## OH-terminated α-cristobalite SiO₂(101) with 4.9 single Si-OH groups per nm², band of the Si-O stretch of OH bonded to Si (mixed with the motion of the slab's own bonds; the lower in wavenumber of 2 such; one mode per cell) at the reacting site after the step O-SiMe3* + HfCl4 → O-HfCl3* + SiMe3Cl (earlier: SiMe3(NMe2) binds at O-H and loses NMe2 as HNMe2), 1.6 nm² supercell
r2SCAN+rVV10 results
remark: not checked against measurements; the product may have lower forms
per-cell infrared absorption intensity for light polarized normal to the surface: 36 km/mol